DFT results

r²SCAN run on Zn2Au4MgCa (R-3m, No. 166) finished: wavelength of the reflectance dip = 410 nm, reflectance at the dip = 61 %
r²SCAN run on NiGe2 (C2/m, No. 12) finished: wavelength of the reflectance dip = 400 nm, reflectance at the dip = 55 %
r²SCAN run on Rh3Th (Pm-3m, No. 221) finished: wavelength of the reflectance dip = 460 nm, reflectance at the dip = 13 %
r²SCAN run on ZnNiGe (F-43m, No. 216) finished: wavelength of the reflectance dip = 480 nm, reflectance at the dip = 42 %
r²SCAN run on BiPd2Ti (P4/mmm, No. 123) finished: wavelength of the reflectance dip = 750 nm, reflectance at the dip = 55 %
r²SCAN run on AlGaAg2La4 (R-3m, No. 166) finished: wavelength of the reflectance dip = 630 nm, reflectance at the dip = 54 %
r²SCAN run on CrMo4V5 (P4/mmm, No. 123) finished: wavelength of the reflectance dip = 420 nm, reflectance at the dip = 56 %
r²SCAN run on GaHf2 (P63/mmc, No. 194) finished: wavelength of the reflectance dip = 570 nm, reflectance at the dip = 46 %
r²SCAN+rVV10 run on Y6BTe5 (C2/m, No. 12) finished: wavelength of the reflectance dip = 540 nm, reflectance at the dip = 23 %
r²SCAN run on PbAgLu (P-62m, No. 189) finished: wavelength of the reflectance dip = 660 nm, reflectance at the dip = 50 %
r²SCAN run on CaBaSi4 (Pbam, No. 55) finished: wavelength of the reflectance dip = 420 nm, reflectance at the dip = 35 %
r²SCAN run on Rh7Lu4Ge6 (Im-3m, No. 229) finished: wavelength of the reflectance dip = 430 nm, reflectance at the dip = 44 %